According to r2SCAN+rVV10//rev-vdW-DF2, the overall reaction RuCl4(g) + 2 SiH4(g) → Ru(s) + 2 SiCl2(g) + 4 H2(g) (remark: this method missed its lab check, putting depositions too far uphill) has an electronic energy of reaction of -1.69 eV, a reaction Gibbs energy at 200 °C with all gaseous species at partial pressures of 1 bar of -3.65 eV, a reaction Gibbs energy at 300 °C with all gaseous species at partial pressures of 1 bar of -4.02 eV and a reaction Gibbs energy at 400 °C with all gaseous species at partial pressures of 1 bar of -4.40 eV.
At the r2SCAN+rVV10//rev-vdW-DF2 level, the reaction MoCp(CO)2(NO)(g) + 3 HCOOH(g) → Mo(s) + HCN(g) + 9 CO(g) + 5 H2(g) (remark: this method missed its lab check, putting depositions too far uphill) shows an electronic energy of reaction of 11.02 eV, a reaction Gibbs energy at 200 °C with all gaseous species at partial pressures of 1 bar of 2.02 eV, a reaction Gibbs energy at 300 °C with all gaseous species at partial pressures of 1 bar of 0.47 eV and a reaction Gibbs energy at 400 °C with all gaseous species at partial pressures of 1 bar of -1.09 eV.
At the RPBE//rev-vdW-DF2 level, the reaction RhCl(PF3)2(g) + 2 O3(g) → Rh(s) + 2 POF3(g) + 1/2 Cl2(g) + 2 O2(g) (remark: this method missed its lab check, putting depositions too far uphill) shows an electronic energy of reaction of -7.11 eV, a reaction Gibbs energy at 200 °C with all gaseous species at partial pressures of 1 bar of -7.91 eV, a reaction Gibbs energy at 300 °C with all gaseous species at partial pressures of 1 bar of -8.07 eV and a reaction Gibbs energy at 400 °C with all gaseous species at partial pressures of 1 bar of -8.23 eV.